Calculated properties

Crystal; Symmetry; Case; Method; Remark; Result
LaFe9Si4 (lanthanum iron silicide); #140; silver dissolved at low concentration; DFT-r2SCAN; it replaces Fe; "solution energy at the solubility limit 1.13 eV; ΔV 9.9 Å³ per solute atom"
Ta5B6; Cmmm; dilute N solute on B's site; DFT-r2SCAN; -; "solution energy at the solubility limit 3.48 eV; ΔV 2.9 Å³ per solute atom"
delta-niobium(III) nitride; -; platinum dissolved at low concentration; DFT-r2SCAN; it replaces N; "solution energy at the solubility limit 3.48 eV; ΔV 15.9 Å³ per solute atom"
B31 nickel monosilicide; -; barium dissolved at low concentration; DFT-r2SCAN; it replaces Si; "solution energy at the solubility limit 5.49 eV; ΔV 22.5 Å³ per solute atom"
ε-AuSn2; -; phosphorus dissolved at low concentration; DFT-r2SCAN; it replaces Sn; "solution energy at the solubility limit 0.65 eV; ΔV -9.9 Å³ per solute atom"
rock-salt ZrC; Fm-3m; dilute Al solute; DFT-r2SCAN; it replaces Zr; "solution energy at the solubility limit 2.72 eV; ΔV -4.7 Å³ per solute atom"
Mg2NiRh5B2; P4/mbm; dilute Co solute; DFT-r2SCAN; it replaces Ni; "solution energy at the solubility limit -0.11 eV; ΔV 1.1 Å³ per solute atom; μ_solute 2.3 Bohr magnetons"
CaRuO3; Pnma; dilute Al solute; DFT-r2SCAN; it replaces Ru; "solution energy at the solubility limit -0.14 eV; ΔV -5.3 Å³ per solute atom"
L12 Ni3Ge; -; arsenic dissolved at low concentration; DFT-r2SCAN; it replaces Ge; "solution energy at the solubility limit 0.16 eV; ΔV 0.4 Å³ per solute atom"
L12 Fe3Ga; Pm-3m; dilute Cu solute; DFT-r2SCAN; it replaces Fe; "solution energy at the solubility limit 0.38 eV; ΔV 0.6 Å³ per solute atom"
rock-salt TiN; Fm-3m; dilute In solute; DFT-r2SCAN; it replaces Ti; "solution energy at the solubility limit 3.08 eV; ΔV 6.7 Å³ per solute atom"
hexagonal Mn3Ge; P63/mmc; dilute Sr solute; DFT-r2SCAN; it replaces Mn; "solution energy at the solubility limit 4.48 eV; ΔV 38.7 Å³ per solute atom"